First-principles data

oxygen interstitial close to the amorphous Al2O3/amorphous InGa3Zn2O8 interface, host a-Al2O3, depth from interface 2: 2.9 Å, bonded neighbors: 4 Al at q = +2, 3 Al at q = -2
functional: r2SCAN
remark: one site in one model; a metastable level in HSE06; the glass itself may hold the carrier; the same calculation in HSE06 missed its lab check
transition level above valence band of amorphous InGa3Zn2O8 (0/-1): 0.97 eV
transition level above valence band of amorphous InGa3Zn2O8 (-1/-2): 1.11 eV